First-principles data

Formula	Space group	System	Method	Remark	Result
Gd3Si2B2	Immm	-	DFT-r2SCAN	-	shear modulus 83 GPa; Young's modulus 197 GPa
Mo2TcSi	P4_2/mmc	-	DFT-r2SCAN	-	net magnetic moment 0.00 μB per atom
Dy2FeB6	Pmma	double counting: fixed, bands: r2scan, kelvin: 600, wavelength: 5000	r²SCAN+DMFT at 600 K with a fixed double counting	4f levels left out	paramagnet's gap in DMFT's optics 0.0 eV; reflectance at 5000 nm by DMFT 64 %; absorption coefficient at 5000 nm by DMFT 10.7 per μm; weight of the conductivity under 0.5 eV by DMFT, as a share of the bands' 112 %; solar absorptance of a flat surface by DMFT 52 %; daylight transmittance of a metal's 10 nm film by DMFT 25 %
Sc4AsSe3	P6_3/mmc	-	DFT-r2SCAN	-	shear modulus 55 GPa; Young's modulus 136 GPa